Simulation summary

Crystal  Functional  Remark  Single-path hopping rate in the second most favourable direction at 25 °C [s⁻¹]  Single-path hopping rate in the second most favourable direction at 100 °C [s⁻¹]  Single-path hopping rate in the second most favourable direction at 250 °C [s⁻¹]  Single-path hopping rate in the second most favourable direction at 400 °C [s⁻¹]
a single Bi adatom on bare AlN(10-10)  transition-state theory on HSE06//r²SCAN+rVV10 with r²SCAN+rVV10's prefactor  the same calculation in r2SCAN+rVV10 missed its lab check on barriers; assumes that the spin changes freely along the path  2.5e-11  1.4e-06  0.34  340